Simulation summary

CdTi2N (P6_3/mmc, no. 194), (0001) facet by r²SCAN → surface energy γ 1.66 J m⁻²
Al6ThSmSr (P6mm, no. 183) by r²SCAN (remark: 4f moments left out) → magnetization M 0.00 μB per atom